Computed values

- clean TiN(100) surface, surface Ti atom (bonded to 5 N, and to P of the adsorbate; 0.1 Å below the adsorbate-free surface's top heavy atom) beside reacted PCl3 (split into Cl2P (on Ti) and Cl (on Ti)), surface concentration Γ = 0.86 nm⁻²: r²SCAN ΔSCF on r²SCAN+rVV10 geometries (remark: its lab check passed, but had no case like this; other products may be lower) binding energy offset of the titanium 2p3/2 photoemission peak from the substrate's own peak 0.05 eV, initial-state part of BE(Ti 2p3/2) − BE(substrate Ti 2p3/2) 0.03 eV, Ti 2p3/2 core-level shift from the substrate line (final-state part only) 0.02 eV
- bare β-Ga2O3(010), Ti atom (in Cl3Ti; bonded to 3 Cl, and to 2 O of the surface) of the adsorbed product of the step TiCl4 → TiCl3* + Cl*, coverage 0.73 per nm²: r²SCAN ΔSCF on r²SCAN+rVV10 geometries (remark: not checked against measurements; the surface is metastable, as it has a lower form; the product may have lower forms; less sure, as electrons probably drifted into a level that the hole pulls down; less sure for a transition metal in a compound) Ti 2p3/2 XPS peak shift in binding energy, referenced to Ti with 4 bonded Cl neighbours in TiCl4 vapour -1.24 eV, Ti 2p3/2 final-state shift (screening part only) vs. Ti bonded to 4 Cl in TiCl4(g) -1.42 eV
- clean Ni(111) surface, Ti atom (in C6H18N3Ti; bonded to 3 N, and to 2 Ni of the surface) of the adsorbed product of the step Ti(NMe2)4 → Ti(NMe2)3* + NMe2*, surface concentration Γ = 1.20 nm⁻²: RPBE ΔSCF on r²SCAN+rVV10 geometries (remark: not checked against measurements; the product may have lower forms; less sure for a transition metal in a compound) core-level Ti 2p3/2 binding-energy shift (relative to Ti bonded to 4 N in gaseous Ti(NMe2)4, after adding the adsorbate-free surface's work function) -0.65 eV
- bare (001) surface of C54-TiSi2, surface Ti atom (bonded to H and 8 Si, and to C and Al of the adsorbate; level with the adsorbate-free surface's top heavy atom) beside reacted AlHMe2 (split into C2H6Al (on Si and Ti) and H (on Si and Ti)), surface concentration Γ = 0.64 nm⁻²: PBEsol ΔSCF on r²SCAN+rVV10 geometries (remark: its lab check passed, but had no case like this; the thin slab distorts; the surface is metastable, as it has a lower form; other products may be lower) binding energy offset of the titanium 2p3/2 photoemission peak from the substrate's own peak 0.56 eV